amorphous ZrO$_2$ on an amorphous Al$_2$O$_3$ substrate, Zr atom (bonded to 7 O at 2.03 to 2.60 Å; 2.4 Å from the defect's centre; 3.9 Å into the amorphous ZrO2 from the interface) at an O vacancy (charge 0; 4.1 Å into the amorphous ZrO2 from the interface) in a stack
functional: HSE06
remark: one small model of the interface; includes a wider rearrangement of the stack
intrinsic-atomic-orbital (IAO) charge of Zr (ground state): 1.34 e